| crystal | system | functional | remark | result |
|---|---|---|---|---|
| substitutional fluorine impurity (F_O) in amorphous In-Ga-Zn-O of composition In:Ga:Zn = 2:1:2 | O site, original bond lengths 1.97 Å (Zn), 2.04 Å (In), 2.09 Å (In) | HISS | a learned potential made the glass; not checked against measurements; one site in one model | Fermi level, counted upwards from the conduction band minimum, at which the ion takes two electrons and parts into a neutral O vacancy and a distant ion (charge +1) 0.78 eV |
| an O vacancy near the interface of HfO2/SiO2 on Si(001) (model 2) | 0.5 Å into the Si from interface 1, the upper (001) face of Si against SiO2, total charge 0, reaction: Si-Si + H2O → Si-OH + H-Si | RPBE + transition-state theory with a kT/h prefactor | one path at one site in one model; not checked against measurements | log10 k_f (k_f in s⁻¹, ZPE-corrected) at 125 °C -5.8; log10 k_f (k_f in s⁻¹, ZPE-corrected) at 400 °C 2.1; log10 of the reverse-reaction rate per second with zero-point vibrational energy correction, 125 °C -5.5; log10 of the reverse-reaction rate per second with zero-point vibrational energy correction, 400 °C 2.3 |
| Ga dangling bond back-bonded to three N atoms near the interface of SiO₂ on the polar faces of GaN | 0.7 Å into the GaN from interface 1, the Ga face, (0001), of GaN against SiO2, total charge 0, reaction: Ga• + NH3 → Ga-NH2 + H | r²SCAN + harmonic transition-state theory | one path at one site in one model; the released atom ends up bonded, not free; only one step of a longer route, starting from an intermediate; only H's modes are counted, with one too many at the saddle; no tunnelling; not checked against measurements | reverse H/D kinetic isotope effect at 125 °C 1.3; reverse H/D kinetic isotope effect at 400 °C 1.1 |
| a free-standing (010) film of 6 cation layers cut from polar orthorhombic (Pca21) Hf0.5Zr0.5O2 | polar axis c, Hf and Zr in alternate planes, 2×1 cell, bare, doped with 2 Y for Hf and 1 O vacancy per 53 Å² cell, dopants in the middle layers | r²SCAN+rVV10 | not checked against measurements | average bond-vector distortion on doping, cation layer 1 from the surface, two-face average 0.16 angstrom; average bond-vector distortion on doping, cation layer 2 from the surface, two-face average 0.41 angstrom; average bond-vector distortion on doping, cation layer 3 from the surface, two-face average 0.30 angstrom |